First-principles data

## aqueous-phase scission of the silicon–oxygen bond in Si(OSiH3)2(OH)-OSiH3 (a molecular model for SiO2) by the NH2O⁻ ion, associative attack at 1 molar etchant, with 3 more water molecules included explicitly
PBE0-D3(BJ)/SMD//B3LYP-D4 results
remark: this method missed its lab check; the change with temperature is unreliable; B3LYP-D4 and ωB97M-V disagree, so the saddle may be misplaced; a lower path may exist
log10 of the Eyring rate per bond in s⁻¹ (80 °C, 1 mol/L of etchant): 1.2

## Br adatom on Al/Sc-terminated Al3Sc(111)
rev-vdW-DF2 results
remark: this method missed its lab check on binding energies
harmonic free energy of adsorption at 10 Pa (200 °C): -2.58 eV
harmonic free energy of adsorption at 10 Pa (300 °C): -2.38 eV
harmonic free energy of adsorption at 10 Pa (400 °C): -2.18 eV

## SiMe3(OMe) adsorbed on bare Ru(0001), 0.99 intact molecules per nm²
rev-vdW-DF2 results
shortest bond from adsorbate O to surface Ru: 2.37 Å

## the second transition state in the aqueous cleavage of the Si-N bond of Si(SiH3)2(NH2)-NHSiH3 (a cluster model of silicon-rich nitride) by acid hydrolysis with H3O⁺, 3 further explicit waters, etchant at 1 mol/L, associative path; at this point: 2 H transfers
ωB97M-V/SMD//B3LYP-D4 results
Si-N Wiberg bond order (bond to the leaving group): 0.70
intrinsic atomic orbital charge on the central Si: 0.93 e
intrinsic atomic orbital charge on the leaving N: -1.06 e

## ZrGa2 in #65, after r2SCAN structural relaxation, unit cell with a < c < b
HSE06 + Boltzmann transport with a constant relaxation time results
remark: the same calculation in r2SCAN missed its lab check on Hall coefficients for a constant mean free path; a component's sign depends on the scattering that is assumed
ordinary weak-field Hall coefficient at 295 K (negative if electron-like) (field along a): -3.20 ×10⁻¹⁰ m³/C
ordinary weak-field Hall coefficient at 295 K (negative if electron-like) (field along b): 2.56 ×10⁻¹⁰ m³/C
ordinary weak-field Hall coefficient at 295 K (negative if electron-like) (field along c): 2.70 ×10⁻¹⁰ m³/C
ordinary weak-field Hall coefficient at 295 K (negative if electron-like) (averaged over directions): 0.685 ×10⁻¹⁰ m³/C

## gaseous TaCl4(NC4H8)⁻, doublet, anion of: tetrachloro(pyrrolidino)tantalum
ωB97X-D3(BJ) results
Hirshfeld charge on the Ta atom: 0.46 e
least positive Hirshfeld charge on one Cl atom: -0.33 e
most positive Hirshfeld charge on one Cl atom: -0.28 e
Hirshfeld charge on the pyrrolidino ligand: -0.23 e
Hirshfeld spin population on the Ta atom: 0.79
lowest Hirshfeld spin population on one Cl atom: 0.01

## the gas-phase oxidative addition RhCl(PF3) + H2 → RhH2Cl(PF3)
ωB97X-D3(BJ) results
reaction entropy at 298 K and 1 bar: -119.5 J/(mol K)
zero-point contribution to the reaction enthalpy: 16.2 kJ/mol

## amorphous In-Ga-Zn oxide (In:Ga:Zn = 2:3:1), O atom (bonded to 2 Ga and 1 Zn at 1.87 to 1.99 Å), defect-free, quenched sample 2
r2SCAN with semicore states results
remark: such values missed their lab check; a learned potential made the glass
quadrupole coupling C_Q of ¹⁷O: -2.62 MHz

## Li2AuGa in #216
DFT-r2SCAN results
remark: not checked against measurements
squared Drude plasma energy: 61.6 eV²

## monoclinic HfO2, Hf monovacancy, charge +1, spin 1/2, about C1 symmetry, nucleus: O with 3 Hf at 2.08 to 2.19 Å and 1 O at 2.19 Å, 2.19 Å from the atom with the most spin
DD-PBE0 on HSE06 geometries results
remark: a lower, rearranged state exists; the state is in doubt
isotropic ¹⁷O hyperfine coupling a: -54.2 MHz
axial ¹⁷O hyperfine coupling b (A∥ = a + 2b): -49.3 MHz
quadrupole coupling eQVzz/h of ¹⁷O: -5.39 MHz
net spin on the atom (in its Voronoi cell): 0.303 electrons

## uncovered (111) face of copper, O atom (in C8H8O2Ru; bonded to C; one of 2 alike) of reacted tricarbonyl(1,3-cyclohexadiene)ruthenium (split into C8H8O2Ru (on Cu) and CO (on Cu)), surface coverage 1.14 nm⁻²
RPBE ΔSCF on r2SCAN+rVV10 geometries results
remark: not checked against measurements; other products may be lower
core-level O 1s binding-energy shift (relative to O bonded to C in gaseous Ru(chd)(CO)3, after adding the adsorbate-free surface's work function): -2.42 eV

## a vacancy of O at the 180° domain wall on (010) in polar orthorhombic (Pca21) Hf0.5Zr0.5O2, with the tetragonal pattern reversed and the polar layers in register, which is locally Pbca, cations ordered in planes that alternate along c, at +1% biaxial strain across the polar axis, charge +2, defect at (0.25, 0.75, 0.25) of the non-polar parent's cell, 3-fold O site, one defect per 53 Å² of wall, wall moving with oxygen crossing the cation plane
r2SCAN on r2SCAN+rVV10 geometries results
remark: not checked against measurements; uncorrected for its images' field, which can attract the wall
barrier for the wall to step through the defect (easier direction): 0.949 eV
barrier for the wall to step through the defect (harder direction): 1.067 eV
highest overall climb for the wall to pass the defect (easier direction): 1.148 eV
highest overall climb for the wall to pass the defect (harder direction): 1.149 eV

## Se–Nb pair (neutral atoms, isolated), lowest electronic state found, head-on collision, vs. center-of-mass energy
scalar-relativistic PBE0 results
remark: not checked against measurements
distance of closest approach (at 1000 eV): 0.624 Å
distance of closest approach (at 3000 eV): 0.4478 Å

## gas-phase dissociative ionization e⁻ + Ge(NHMe)(NEtMe) → Ge(NEtMe) + NHMe⁺ (rearranged) + 2 e⁻
B2GP-PLYP-D3(BJ)//ωB97X-D3(BJ) results
remark: not checked against measurements
thermochemical threshold energy at 0 K: 9.25 eV

## otherwise bare Si(001)-(2×1) strained −1.5% in plane, reaction SiH2* → SiH* + H* (decomposition of an adsorbed fragment; the group's H moves to a surface Si atom that is two bonds from its site) bridging the two atoms of one dimer (Si and Si), 2.29 nm² supercell
HSE06-D3(BJ)//r2SCAN+rVV10 results
remark: not checked against measurements; the path was followed in a higher electronic state
reaction energy: 0.16 eV

## NiAl in #221, P in an interstitial position
RPBE + defect scattering theory results
remark: not checked against measurements; may depend on the cell's size
residual resistivity in the dilute limit: 13.4 μΩ cm per at.%

## Ni–Tl pair (neutral atoms, isolated), lab energies for Tl on stationary Ni, classical scattering off the repulsive wall of the lowest electronic state found
scalar-relativistic r2SCAN results
remark: not checked against measurements
nuclear stopping cross section (at 448 eV): 726 eV Å²
nuclear stopping cross section (at 1345 eV): 1390 eV Å²
nuclear stopping cross section (at 4482 eV): 2600 eV Å²
nuclear stopping cross section (at 13446 eV): 4360 eV Å²

## (0001)-oriented cobalt with a clean surface, etch step HF(g) → F (on 3 Co) + H (on 3 Co) (HF breaking its H-F bond), 0.84 nm² supercell
r2SCAN+rVV10 results
remark: not checked against measurements
adsorption energy before reaction (negative if bound): -0.24 eV
reaction energy (from the separated reactants to the product): -1.31 eV

## fluorinated silicate glass (SiOF) containing 7 at.% F (Si36F8O68 cell), reaction Si-F + HBr → Si-Br + HF of one molecule with one Si-F bond, r(Si–F) = 1.58 Å, one bond selected for low E_product, attacked Si CN = 1 (F) + 3 (O), leaving F CN = 1 (Si)
rev-vdW-DF2 on r2SCAN+rVV10 geometries results
remark: barely checked against measurements; the glass is a bond-switching model; probably about 0.2 eV too low, to judge by coupled cluster on molecules
transition-state energy (relative to the free gas and the empty glass): 1.34 eV
activation barrier (from the molecule's lowest state beside the bond): 1.74 eV

## β-Si3N4, Si–Ge defect pair (Si_N–Ge_Si), charge +3, Cs symmetry, local vibrational mode: the highest of 4, mainly a stretch of N-Si
DFT-r2SCAN results
remark: may lie within the host's longitudinal optical band
harmonic wavenumber: 1142 cm-1
harmonic wavenumber (³⁰Si in place of ²⁸Si at the defect's Si): 1137 cm-1

## gas-phase dissociation Al(iPr)Cl2⁻ → AlCl2⁻ + iPr
ωB97M-V//ωB97X-D3(BJ) results
remark: not checked against measurements
dissociation energy at 0 K: 1.56 eV

## an O vacancy with added 2 F near the interface of amorphous Al2O3 on bixbyite In2O3(001), 1.2 Å into the amorphous Al2O3 from interface 1
DFT-HSE06 results
remark: one site in one model; shallow levels aren't counted
stable charge across the gap of bixbyite In2O3: 0.00 e

## chlorine-passivated (2×1) reconstruction of the germanium (001) surface, outside the reaction site, reaction Cl* + H* → HCl(g) (recombinative desorption) at the two atoms of one dimer (Ge-Cl and Ge-H), 2.56 nm² supercell
transition-state theory on r2SCAN+rVV10 results
remark: this method missed its lab check on barriers; the products lie above the transition state
log10 of the rate constant of crossing the barrier in s⁻¹ (300 °C): -0.5
log10 of the rate constant of crossing the barrier in s⁻¹ (400 °C): 1.5
log10 of the rate constant of crossing the barrier in s⁻¹ (500 °C): 3.0

## heavily doped SiGe (F-43m) with 3.12% substitution of Si by In ([In] = 7.3×10²⁰ cm⁻³), ordered alloy, neutral dopants in a periodic supercell, undoped r2SCAN lattice parameters, without SOC
DFT-r2SCAN results
remark: not checked against measurements
calculated band gap of the undoped host: 0.774 eV